DFT results

DFT (r2SCAN) gives RaAs2O6 [P-31m] an enthalpy of formation of -1.92 eV/atom.
r²SCAN+rVV10 predicts that Cd4ZnGaN2 [P-6m2] has an enthalpy of formation of 0.43 eV/atom.